wurtzite GaN (space group P63mc, hexagonal), Zn_Ga–H_i pair, charge state 0, C_3v symmetry
functional: PBEsol at r2SCAN's lattice
d(H–N) at the defect: 1.027 Å